First-principles data

Au₅Al (Cmmm) | r²SCAN | occupation n_5d per Au atom: 9.7 | Au 5d-band center vs. EF (occupied states): -4.80 eV | occupation n_3p per Al atom: 2.4 | Al 3p-band center vs. EF (occupied states): -4.73 eV
SnClF₃ (R3̄) | r2SCAN+rVV10 | conduction-band effective mass: 0.76 m₀
B19 VPt (Pmma) | r²SCAN | calculated SOC-corrected band gap: 0.00 eV
Rb3Ag4Br9 (R-3m) | r2SCAN+rVV10 | ρ × λ (worst axis): 370 ×10⁻¹⁶ Ω m²
Zr₂AgGa (Fm3̄m) | r²SCAN | average partial charge on zirconium by Bader partitioning: 1.19 e | average partial charge on silver by Bader partitioning: -1.12 e | average partial charge on gallium by Bader partitioning: -1.26 e
PaNBr (R-3m) | r2SCAN+rVV10 | energy separation between the two highest valence bands: 2.76 eV
YScHf₂N₄ (Imma) | r²SCAN | real part of the dielectric function at 633 nm: -5.2 | imaginary part of the relative permittivity at 633 nm: 0.86
ZrTaC₂ (P4/mmm) | r²SCAN | lightness (L*): 59 | colour parameter a*: 2 | yellowness (b*): -9 | CIELAB chroma: 10